Simulation summary

Q: What does DFT-LDA give for the (110) surface of BeCu (space group Pm-3m, #221) (film thickness 20.7 Å)?
A: The work function is 5.31 eV.

Task: estimate the HSE result for a film, in (100) orientation, of Pd<sub>4</sub>AgSn (≈8-Å-thick layer with the outermost Pd substituted by Cu, indices in the ordered crystal's lattice basis).
Answer: work function 4.22 eV

Q: What does DFT-LDA give for a film, in (100) orientation, of LaBi<sub>3</sub> (~9 Å thick ({110} of the parent tetragonal lattice))?
A: The work function is 3.91 eV.

Q: What does HSE give for the (010) surface of Ba<sub>3</sub>Pd<sub>2</sub>Cu<sub>2</sub> (space group C2/m, #12) (film thickness 10.9 Å)?
A: The work function is 2.53 eV.